DFT results

Calculations on trigonal RhLaCa (P3m1, no. 156) with r²SCAN+rVV10 yield a L* of 76, a CIELAB a* of 2, a yellowness (b*) of -1 and a C*$_{ab}$ of 2. With r²SCAN, we obtain for Mg5RhAu2In2 (P4/mbm) a L* of 89, a CIELAB a* of -1, a yellowness (b*) of 4 and a C*$_{ab}$ of 4. With r²SCAN, we obtain for tetragonal Al$_4$InPt$_3$Ca$_2$ (P-4m2, no. 115) a L* of 85, a CIELAB a* of -1, a yellowness (b*) of 7 and a C*$_{ab}$ of 7. With r²SCAN, we obtain for YPdSn3 (Cmmm) a L* of 81, a CIELAB a* of 0.00, a yellowness (b*) of 2 and a C*$_{ab}$ of 2. Calculations on hexagonal CuCaGe (P-6m2, no. 187) with r²SCAN yield a L* of 73, a CIELAB a* of 9, a yellowness (b*) of -7 and a C*$_{ab}$ of 12. Calculations on TmOs2Si2 (I4/mmm) with r²SCAN yield a L* of 67, a CIELAB a* of 2, a yellowness (b*) of 1 and a C*$_{ab}$ of 3. Calculations on rhombohedral Zr$_2$HfSrN$_4$ (R3m, no. 160) with r²SCAN yield a L* of 70, a CIELAB a* of 27, a yellowness (b*) of 46 and a C*$_{ab}$ of 53. With r²SCAN, we obtain for CaAgAuIn (F-43m) a L* of 93, a CIELAB a* of -1, a yellowness (b*) of 6 and a C*$_{ab}$ of 6. Calculations on orthorhombic Ga$_4$RhHf (Cmcm, no. 63) with r²SCAN yield a L* of 81, a CIELAB a* of -1, a yellowness (b*) of 3 and a C*$_{ab}$ of 3. With r²SCAN, we obtain for orthorhombic Mg$_5$Ge$_2$Bi$_2$ (Cmce, no. 64) a L* of 80, a CIELAB a* of -1, a yellowness (b*) of 0.00 and a C*$_{ab}$ of 1. Calculations on Sc3Bi (I4/mmm) with r²SCAN yield a L* of 75, a CIELAB a* of -3, a yellowness (b*) of 6 and a C*$_{ab}$ of 7. With r²SCAN, we obtain for orthorhombic AuCu$_4$Ge (Imma, no. 74) a L* of 84, a CIELAB a* of 1, a yellowness (b*) of 6 and a C*$_{ab}$ of 6.